- reduced-density amorphous InGaZnO<sub>4</sub> (ρ = 4.75 g cm⁻³), O atom (neighbours Ga at 1.92 Å (which has 4 O), In at 2.19 Å (5 O), In at 2.23 Å (5 O), Zn at 2.23 Å (4 O); 3.85 Å from the defect) at an O vacancy (charge 0; the missing O was bonded to 2 Ga and 1 Zn; nearest metals Ga at 2.1 Å, Ga at 2.4 Å, Zn at 2.6 Å, In at 3.6 Å and In at 3.6 Å): r²SCAN with half a core hole (remark: such values missed their lab check; a learned potential made the glass) O K-edge XAS onset shift vs. the same atom in the defect-free structure 0.06 eV, O K-edge XAS centroid shift vs. the same atom in the defect-free structure -0.01 eV